DFT results

- Hf3VAl2C2 (P3m1): MACE-MPA-0 (machine-learned potential) volume 15.5 Å³ per atom